Within HSE06 on r²SCAN geometries, an O atom (neighbours In at 2.05 Å (which has 3 O), In at 2.06 Å (5 O), In at 2.09 Å (4 O); 4.13 Å from the defect) at an O vacancy (charge +1; the missing O was bonded to 2 In and 1 Zn; nearest metals In at 2.1 Å, Zn at 2.4 Å, Zn at 2.8 Å, Zn at 3.7 Å and Ga at 4.0 Å) in amorphous InGaZnO4 of low density (4.75 g/cm³) (remark: not checked against measurements; a learned potential made the glass; this form is never the stable one in HSE06) is found to have an A_iso(¹⁷O) of -54.6 MHz, an oxygen-17 principal hyperfine parameter A of smallest magnitude of -42.8 MHz, a ¹⁷O HFC tensor principal value of intermediate magnitude of -43.1 MHz and a largest-magnitude principal value of the ¹⁷O hyperfine tensor of -77.9 MHz.
Within LAK on r²SCAN geometries, an O atom (neighbours Ga at 1.84 Å (which has 3 O), In at 2.10 Å (6 O), In at 2.17 Å (5 O); 3.07 Å from the defect) at an O vacancy with one H 2.9 Å away (charge 0; as H on metal; the missing O was bonded to 2 In, 1 Ga and 1 Zn; the metals nearest to the vacant site are Ga at 1.6 Å, In at 2.2 Å, In at 2.3 Å, Zn at 2.4 Å and Ga at 3.2 Å) in amorphous In-Ga-Zn-O (In:Ga:Zn = 3:1:1) (remark: not checked against measurements; a learned potential made the glass; the structure isn't a minimum in HSE06; it may ionize in a larger cell; this form is never the stable one in HSE06) is found to have an A_iso(¹⁷O) of -43.6 MHz, an oxygen-17 principal hyperfine parameter A of smallest magnitude of -33.3 MHz, a ¹⁷O HFC tensor principal value of intermediate magnitude of -33.5 MHz and a largest-magnitude principal value of the ¹⁷O hyperfine tensor of -64.0 MHz.
An O atom (neighbours Ga at 1.84 Å (which has 4 O), Ga at 1.88 Å (3 O), Zn at 1.97 Å (4 O); 3.0 Å from the defect) at an O vacancy holding one H (charge 0; as H on metal; the missing O was bonded to 1 Ga and 3 Zn; nearest metals Zn at 1.6 Å, Ga at 1.8 Å, Zn at 2.2 Å, Zn at 2.7 Å and Zn at 3.5 Å) in amorphous In-Ga-Zn-O (In:Ga:Zn = 1:3:6) was studied in LAK on r²SCAN geometries (remark: not checked against measurements; a learned potential made the glass; this form is never the stable one in HSE06), where its A_iso(¹⁷O) equals -42.3 MHz, its oxygen-17 principal hyperfine parameter A of smallest magnitude equals -34.6 MHz, its ¹⁷O HFC tensor principal value of intermediate magnitude equals -34.8 MHz and its largest-magnitude principal value of the ¹⁷O hyperfine tensor equals -57.7 MHz.
An O atom (neighbours Ga at 1.81 Å (which has 4 O), Zn at 1.90 Å (4 O), Zn at 1.97 Å (5 O); 2.46 Å from the defect) at an O vacancy with two H 3.8 and 4.0 Å away (charge +1; as unbonded H and H on metal; the missing O was bonded to 3 Ga; the metals nearest to the vacant site are Ga at 1.7 Å, Ga at 2.1 Å, Ga at 2.5 Å, Ga at 3.0 Å and Ga at 3.4 Å) in amorphous gallium-zinc oxide (5:1 Ga:Zn) was studied in LAK on r²SCAN geometries (remark: a learned potential made the glass; this form is never the stable one in HSE06), where its A_iso(¹⁷O) equals -24.0 MHz, its oxygen-17 principal hyperfine parameter A of smallest magnitude equals -13.0 MHz, its ¹⁷O HFC tensor principal value of intermediate magnitude equals -13.4 MHz and its largest-magnitude principal value of the ¹⁷O hyperfine tensor equals -45.5 MHz.
Within LAK on r²SCAN geometries, an O atom (neighbours Ga at 1.82 Å (which has 4 O), Zn at 1.93 Å (3 O), Zn at 1.95 Å (4 O); 3.51 Å from the defect) at an O vacancy holding one H (charge 0; as H on metal; the missing O was bonded to 4 Zn; nearest metals Zn at 2.0 Å, Zn at 2.0 Å, Zn at 2.1 Å, Zn at 2.3 Å and Zn at 3.5 Å) in amorphous Ga-Zn oxide (Ga:Zn = 1:5) (remark: not checked against measurements; a learned potential made the glass; it may ionize in a larger cell; this form is never the stable one in HSE06) is found to have an A_iso(¹⁷O) of -67.6 MHz, an oxygen-17 principal hyperfine parameter A of smallest magnitude of -57.9 MHz, a ¹⁷O HFC tensor principal value of intermediate magnitude of -58.3 MHz and a largest-magnitude principal value of the ¹⁷O hyperfine tensor of -86.6 MHz.
An O atom (neighbours Ga at 1.91 Å (which has 5 O), Ga at 1.98 Å (4 O), Ga at 1.99 Å (6 O), Zn at 2.31 Å (5 O); 2.92 Å from the defect) at an O vacancy holding one H (charge 0; as H on metal; the missing O was bonded to 2 Ga; nearest metals Ga at 1.7 Å, Ga at 2.1 Å, Ga at 2.7 Å, Zn at 2.8 Å and Zn at 3.1 Å) in amorphous In-Ga-Zn-O (In:Ga:Zn = 1:4:1) was studied in HSE06 on r²SCAN geometries (remark: not checked against measurements; a learned potential made the glass; it may ionize in a larger cell; this form is never the stable one in HSE06), where its A_iso(¹⁷O) equals -49.2 MHz, its oxygen-17 principal hyperfine parameter A of smallest magnitude equals -38.8 MHz, its ¹⁷O HFC tensor principal value of intermediate magnitude equals -38.9 MHz and its largest-magnitude principal value of the ¹⁷O hyperfine tensor equals -69.8 MHz.
Within HSE06 on r²SCAN geometries, an O atom (neighbours Zn at 1.89 Å (which has 4 O), Zn at 1.91 Å (4 O), In at 2.19 Å (6 O), Zn at 2.45 Å (5 O); 3.4 Å from the defect) at an O vacancy holding one H (charge 0; as H on metal; the missing O was bonded to 1 In and 2 Zn; nearest metals Zn at 1.9 Å, In at 2.2 Å, Zn at 2.2 Å, In at 2.8 Å and Zn at 3.1 Å) in amorphous In-Ga-Zn-O (In:Ga:Zn = 2:1:3) (remark: not checked against measurements; a learned potential made the glass; it may ionize in a larger cell; this form is never the stable one in HSE06) is found to have an A_iso(¹⁷O) of -30.0 MHz, an oxygen-17 principal hyperfine parameter A of smallest magnitude of -22.8 MHz, a ¹⁷O HFC tensor principal value of intermediate magnitude of -22.9 MHz and a largest-magnitude principal value of the ¹⁷O hyperfine tensor of -44.3 MHz.
An O atom (neighbours Ga at 1.82 Å (which has 4 O), Ga at 1.86 Å (3 O), Zn at 1.97 Å (4 O); 3.42 Å from the defect) at an O vacancy with one H 2.2 Å away (charge 0; as H on metal; the missing O was bonded to 2 Ga and 1 Zn; the metals nearest to the vacant site are Ga at 1.9 Å, Zn at 2.5 Å, Ga at 2.7 Å, Zn at 3.1 Å and Zn at 3.2 Å) in amorphous In-Ga-Zn oxide (In:Ga:Zn = 1:1:2) was studied in r2SCAN meta-GGA (remark: not checked against measurements; a learned potential made the glass; this form is never the stable one in HSE06), where its A_iso(¹⁷O) equals -69.7 MHz, its oxygen-17 principal hyperfine parameter A of smallest magnitude equals -57.0 MHz, its ¹⁷O HFC tensor principal value of intermediate magnitude equals -57.4 MHz and its largest-magnitude principal value of the ¹⁷O hyperfine tensor equals -94.8 MHz.
Within HSE06 on r²SCAN geometries, an O atom (neighbours Zn at 1.91 Å (which has 4 O), Ga at 1.97 Å (4 O), Zn at 2.11 Å (5 O), In at 2.15 Å (6 O); 3.38 Å from the defect) at an O vacancy holding one H (charge 0; as H on metal; the missing O was bonded to 1 In, 1 Ga and 1 Zn; nearest metals Zn at 1.7 Å, Ga at 2.0 Å, In at 2.6 Å, Ga at 3.1 Å and Ga at 3.3 Å) in amorphous In-Ga-Zn oxide (In:Ga:Zn = 1:2:1) (remark: not checked against measurements; a learned potential made the glass; it may ionize in a larger cell; this form is never the stable one in HSE06) is found to have an A_iso(¹⁷O) of -46.6 MHz, an oxygen-17 principal hyperfine parameter A of smallest magnitude of -38.8 MHz, a ¹⁷O HFC tensor principal value of intermediate magnitude of -39.0 MHz and a largest-magnitude principal value of the ¹⁷O hyperfine tensor of -62.1 MHz.
An O atom (neighbours Zn at 1.99 Å (which has 4 O), Zn at 2.01 Å (4 O), In at 2.01 Å (3 O); 3.89 Å from the defect) at an O vacancy holding one H (charge 0; as H on metal; the missing O was bonded to 1 In and 2 Zn; nearest metals Zn at 1.6 Å, In at 2.1 Å, Zn at 2.3 Å, In at 2.9 Å and Zn at 3.4 Å) in amorphous In-Zn oxide (In:Zn = 1:1) was studied in r2SCAN meta-GGA (remark: not checked against measurements; a learned potential made the glass; this form is never the stable one in HSE06), where its A_iso(¹⁷O) equals -20.8 MHz, its oxygen-17 principal hyperfine parameter A of smallest magnitude equals -8.2 MHz, its ¹⁷O HFC tensor principal value of intermediate magnitude equals -8.8 MHz and its largest-magnitude principal value of the ¹⁷O hyperfine tensor equals -45.5 MHz.
Within LAK on r²SCAN geometries, an O atom (neighbours Ga at 1.80 Å (which has 4 O), Ga at 1.85 Å (4 O), Zn at 1.97 Å (4 O); 2.37 Å from the defect) at an O vacancy (charge +1; the missing O was bonded to 2 Ga and 1 Zn; nearest metals Ga at 1.7 Å, Zn at 2.3 Å, Ga at 3.1 Å, Ga at 3.3 Å and Ga at 3.4 Å) in amorphous Ga-Zn oxide (Ga:Zn = 2:1) (remark: not checked against measurements; a learned potential made the glass; it may ionize in a larger cell; this form is never the stable one in HSE06) is found to have an A_iso(¹⁷O) of -99.0 MHz, an oxygen-17 principal hyperfine parameter A of smallest magnitude of -88.0 MHz, a ¹⁷O HFC tensor principal value of intermediate magnitude of -88.0 MHz and a largest-magnitude principal value of the ¹⁷O hyperfine tensor of -121 MHz.
Within HSE06 on r²SCAN geometries, an O atom (neighbours Ga at 1.82 Å (which has 3 O), Ga at 1.83 Å (4 O), Zn at 2.08 Å (5 O); 3.19 Å from the defect) at an O vacancy holding one H (charge 0; as H on metal; the missing O was bonded to 1 Ga and 2 Zn; nearest metals Zn at 1.6 Å, Zn at 2.0 Å, Ga at 2.3 Å, In at 3.1 Å and Ga at 3.4 Å) in amorphous In-Ga-Zn-O (In:Ga:Zn = 5:1:3) (remark: not checked against measurements; a learned potential made the glass; it may ionize in a larger cell; this form is never the stable one in HSE06) is found to have an A_iso(¹⁷O) of -57.3 MHz, an oxygen-17 principal hyperfine parameter A of smallest magnitude of -48.4 MHz, a ¹⁷O HFC tensor principal value of intermediate magnitude of -49.0 MHz and a largest-magnitude principal value of the ¹⁷O hyperfine tensor of -74.4 MHz.